First-principles data

BaAgGaGe2 (I-4m2); DFT (r2SCAN); λ_dip (reflectance): 690 nm; reflectance at the dip: 48 %
MgRhAuZn (F-43m); DFT (r2SCAN); λ_dip (reflectance): 480 nm; reflectance at the dip: 40 %
Hf2ZnC (R3m); DFT (r2SCAN); λ_dip (reflectance): 420 nm; reflectance at the dip: 33 %
CdPdBr5 (C2/c); r²SCAN+rVV10; λ_dip (reflectance): 400 nm; reflectance at the dip: 12 %
Ca2ScIr4Ge3 (P-4m2); DFT (r2SCAN); λ_dip (reflectance): 490 nm; reflectance at the dip: 42 %
ordered Hf0.5Ti0.5As (P-6m2); DFT (r2SCAN); λ_dip (reflectance): 440 nm; reflectance at the dip: 40 %
ordered Sr0.5Ca0.5AgZn (P-3m1); DFT (r2SCAN); λ_dip (reflectance): 620 nm; reflectance at the dip: 67 %
MgFeCoP2 (I-4m2); DFT (r2SCAN); λ_dip (reflectance): 460 nm; reflectance at the dip: 34 %
SrMgPd2Ga4 (R-3m); DFT (r2SCAN); λ_dip (reflectance): 470 nm; reflectance at the dip: 40 %
Ag3SnTe4 (I-42m); r²SCAN+rVV10; λ_dip (reflectance): 560 nm; reflectance at the dip: 19 %
CaPdBi (Pnma); DFT (r2SCAN); λ_dip (reflectance): 720 nm; reflectance at the dip: 31 %
Sc4Ru3Ag (P4/mmm); DFT (r2SCAN); λ_dip (reflectance): 450 nm; reflectance at the dip: 39 %